First-principles data

1. AuSiY [P-6m2]: r2SCAN bulk modulus 105 GPa
2. CFe2PrSi [Cmcm], non-spin-polarized: PBE bulk modulus 160 GPa